Within HSE06 hybrid DFT, a neutral S interstitial in Hg2Zn2S3Se (Cm) (32-atom cell, from the pure elements) is found to have a ΔE_f of 1.8 eV.
Neutral antisite Zn on the La sublattice (Zn(La)) (site 1 of 2) in lanthanum zinc oxide (La3ZnO6) (Cmc2_1, orthorhombic) (40 atoms per supercell, pure elements as reference) was studied in r2SCAN+SOC (remark: doubtful: it includes the strain energy of another functional's geometry), where its ΔE_f equals 9.2 eV.
Neutral antisite Ga on the P sublattice (Ga(P)) in francium gallium phosphide (FrGaP) (Immm, orthorhombic) (30 atoms per supercell, pure elements as reference) was studied in DFT (PBEsol), where its ΔE_f equals 1.5 eV.
A neutral Zn vacancy in Sr3Pt4Zn4 (I-42m) (33-atom cell, from the pure elements) was studied in HSE06 hybrid DFT (remark: doubtful: it includes the strain energy of another functional's geometry), where its ΔE_f equals 1.0 eV.
A neutral Te vacancy (site 2 of 3) in Cd4SeTe3 (Pc) (32-atom cell, from the pure elements) was studied in DFT (PBEsol), where its ΔE_f equals 2.4 eV.
Within HSE06 hybrid DFT, a neutral As vacancy (8-fold site) in Sr2Ag4SbAs3 (P-4m2) (30-atom cell, from the pure elements) (remark: doubtful: it includes the strain energy of another functional's geometry) is found to have a ΔE_f of 0.1 eV.
A neutral Si vacancy (site 1 of 3) in La2Rh3GaSi4 (P-4m2) (30-atom cell, from the pure elements) was studied in TM (remark: doubtful: it includes the strain energy of another functional's geometry), where its ΔE_f equals 2.4 eV.
Within PET-OMat-S (machine-learned potential), a neutral missing Ni atom (v(Ni)) in magnesium rhodium nickel nitride (MgRh2NiN) (P4/mmm, tetragonal) (30 atoms per supercell, pure elements as reference) is found to have a ΔE_f of 0.5 eV.
Neutral antisite Fe on the Ni sublattice (Fe(Ni)) (site 4 of 4) in intermetallic Fe4Co5Ni7 (P2/m, monoclinic) (32 atoms per supercell, pure elements as reference) was studied in r2SCAN+rVV10 (remark: doubtful: it includes the strain energy of another functional's geometry), where its ΔE_f equals 0.3 eV.
Within PET-OMat-S+D3(BJ) (machine-learned potential), a neutral Al vacancy (site 3 of 4) in Al6PAs5 (Cm) (36-atom cell, from the pure elements) is found to have a ΔE_f of 4.4 eV.
Within PET-OMAD-S (machine-learned potential), a neutral Au-on-Ag antisite in PtAu4Ag (Cmmm) (36-atom cell, from the pure elements) is found to have a ΔE_f of 0.1 eV.
Neutral antisite Hf on the vanadium sublattice (Hf(V)) in hafnium vanadium sulfide (HfVS4) (P-3m1, trigonal) (36 atoms per supercell, pure elements as reference) was studied in rVV10 (remark: doubtful: the cells may differ in a second way, such as a distortion that only some of them made, so their differences needn't come from the stated change), where its ΔE_f equals -2.3 eV.